First-principles data

Compound	Method	Remark	Shortest bond from adsorbate Co to surface Co [angstrom]	Shortest P–Co bond length between adsorbate and surface [angstrom]	Longest fluorine-phosphorus bond length in the adsorbate [angstrom]
Co(PF₃)₂ on Co(0001)	rev-vdW-DF2	a bond is so stretched that an adsorbate may be little more than its pieces; a ligand is bound by another atom than usual	2.22	2.05	1.65